{"formula": "low-density amorphous SiO2", "case": "one Ar atom", "xc": "PBE0-D3(BJ) on r²SCAN+rVV10 geometries", "remark": "not checked against measurements; the glass is a bond-switching model; in some cells the top is approximate, as no saddle converged", "barrier to permeation (highest point of the easiest path through the glass, relative to the free gas, median over 5 cells) [eV]": 0.04, "barrier to diffusion (highest point of the easiest path through the glass, relative to the lowest site, median over 5 cells) [eV]": 0.30}